Computed values

At the r2SCAN level, ScCo5 [F-43m] shows an energy above competing phases of 46 meV/atom and a states at Fermi level of 0.87 per eV per atom. According to r2SCAN, Ba2SrPb2O7 [Cmc21] has an energy above competing phases of 23 meV/atom.